Simulation summary

With r2SCAN, we obtain for KRhUS3 in Cmcm a magnitude of the spin contribution to the rhodium magnetic moment in the presence of SOC of 0.17 μB, a magnitude of the spin contribution to the uranium magnetic moment in the presence of SOC of 1.15 μB and a total spin moment M$_{spin}$ with spin–orbit coupling (SOC) of 0.94 μB per formula unit.